DFT results

Within HSE06, R-phase NiTi (P-3) (+1% equibiaxial strain in (0001)) is found to have a DOS near EF (about ±0.4 eV) of 0.682 states/eV per atom.
Within PBEsol, CsNaLaRuO6 (F-43m) is found to have an E_f of -1.75 eV/atom.
SrMg2P2 (I4/mmm) was studied in PBEsol, where its volume per atom equals 22.0 Å^3/atom.
Li2SnF6 (lithium hexafluorostannate) (P321) ((10-10) plane strained biaxially by +2%, remaining dimensions unchanged) was studied in r2SCAN, where its electron effective mass m* equals 0.78 m0.